Within DFT-r2SCAN, an Au-on-B substitution (AuB) in B₂Ti [#191] is found to have a net Bader charge of gold of -1.63 e, a local magnetic moment on Au of 0 Bohr magnetons, a defect relaxation volume of 19.1 Å3, a shortest Au-B interatomic distance of 2.00 Å and a shortest Au-Ti interatomic distance of 2.52 Å.

Within DFT-r2SCAN, Au diffusing by the vacancy mechanism in CHf [#225] (occupying the Hf lattice site, associated with a missing Hf atom) is found to have a QTAIM (Bader) net atomic charge of Au at the saddle point of -0.25 e, a local magnetic moment on Au in the transition state of 0 Bohr magnetons, a relaxation volume at the saddle point of 4.0 Å3 and a shortest Au–C separation in the transition-state geometry of 2.21 Å.

an extra Au atom in amorphous Si3N4 (charge +1, mean over cells) was studied in DFT-r2SCAN (remark: a learned potential made the glass; the guest binds to a flaw of the glass in some cells), where its Bader charge of gold (Au) at the beginning of the diffusion hop equals 0.29 e, its total magnetization at the starting point of the migration path equals 0.0 Bohr magnetons, its distance from Au to its nearest atom at the start of migration equals 2.04 Å and its E_strain(IS) of the amorphous host, migration equals 0.82 eV.

Within DFT-r2SCAN, Au interstitial in a-HfO₂ (in charge state +1, mean value across supercells) (remark: a learned potential made the glass) is found to have a Q_Bader(Au) at the saddle point of the migration path of 0.35 e, a total magnetic moment at the transition state of migration of 0.0 Bohr magnetons, a closest-atom distance from Au in the transition-state configuration for migration of 2.07 Å and a host strain energy at the saddle point of the hop of 2.65 eV.

Within DFT-r2SCAN, Au diffusing by the vacancy mechanism in Al₃Ni₂ [#164] (occupying the Al lattice site, associated with a missing Al atom) is found to have a QTAIM (Bader) net atomic charge of Au at the saddle point of -1.07 e, a local magnetic moment on Au in the transition state of 0 Bohr magnetons, a relaxation volume at the saddle point of 1.0 Å3, a shortest Au–Ni separation in the transition-state geometry of 2.47 Å and a shortest Au–Al separation in the transition-state geometry of 2.66 Å.

Within DFT-r2SCAN, Au diffusing by the vacancy mechanism in RuTi [#221] (occupying the Ti lattice site, associated with a missing Ti atom) is found to have a QTAIM (Bader) net atomic charge of Au at the saddle point of -0.79 e, a local magnetic moment on Au in the transition state of 0 Bohr magnetons, a relaxation volume at the saddle point of 1.9 Å3, a shortest Au–Ru separation in the transition-state geometry of 2.73 Å and a shortest Au–Ti separation in the transition-state geometry of 2.94 Å.

Au diffusing interstitially in CNTi₂ [#141] (ordered phase of the alloy) was studied in DFT-r2SCAN, where its QTAIM (Bader) net atomic charge of Au at the saddle point equals -0.08 e, its local magnetic moment on Au in the transition state equals 0 Bohr magnetons, its relaxation volume at the saddle point equals 29.2 Å3, its shortest Au–N separation in the transition-state geometry equals 1.93 Å, its shortest Au–C separation in the transition-state geometry equals 1.95 Å and its shortest Au–Ti separation in the transition-state geometry equals 2.19 Å.

Within DFT-r2SCAN, Au diffusing interstitially in IrO₂ [#136] (remark: a structure wasn't relaxed in its final electronic state) is found to have a QTAIM charge of Au in the ground-state configuration of 0.66 e, a magnetic moment of Au in the lowest-energy state of 0 Bohr magnetons, a ground-state relaxation volume of 14.9 Å3, a shortest Au-O distance in the lowest-energy state of 2.00 Å and a shortest Au-Ir distance in the lowest-energy state of 2.46 Å.